DFT results

RPBE-D3//r2SCAN+rVV10 run on Ta(NMe2)5 adsorbed on bare β-Si3N4(0001), coverage 0.67 per nm², reacted: split into TaC8H23N4 (on N and Si), H (on N) and C2H6N (on Si), 1 Ta-N and 1 C-H bonds opened (remark: not checked against measurements; the surface is metastable, as it has a lower form; other products may be lower) finished: reactive adsorption energy from the gas (negative if exothermic) = -4.83 eV
r2SCAN with HSE06 band edges run on WO₃ in P2₁/c, No. 14, O-site Br, 4e Wyckoff site, 2 W neighbours, mean distance 1.97 Å (remark: a charge may not be stable; this method missed its lab check on levels) finished: zero phonon line (hole capture at charge +2) = 1.82 eV
optB88-vdW//rev-vdW-DF2 run on CH₃C(CH₃)CH₃(ads) → CH₃C(CH₂)CH₃(ads) + H(ads) on RuAl(110) with mixed Al/Ru termination (remark: not checked against measurements) finished: reaction energy (each species adsorbed separately) = -0.78 eV
PBEsol (partly with r2SCAN force constants) + T-matrix and Boltzmann transport run on zincblende Ge₀.₅Si₀.₅, Si-site Cd, ordered host, defect in charge state -2, excluding free-carrier scattering (remark: the same calculation in r2SCAN missed its lab check on dopants that give free carriers; the real, disordered material conducts heat much less well) finished: lattice thermal conductivity at 300 K (1e17 defects/cm³) = 107 W/(m K), lattice thermal conductivity at 300 K (1e18 defects/cm³) = 97.6 W/(m K), lattice thermal conductivity at 300 K (1e19 defects/cm³) = 73.6 W/(m K), lattice thermal conductivity at 300 K (1e20 defects/cm³) = 37.9 W/(m K), lattice thermal conductivity at 300 K (1e21 defects/cm³) = 14.8 W/(m K)